DFT results

MnCoB3 [Cmcm] by r2SCAN with spin–orbit coupling → Co orbital moment for magnetization along [140] 0.014 μ_B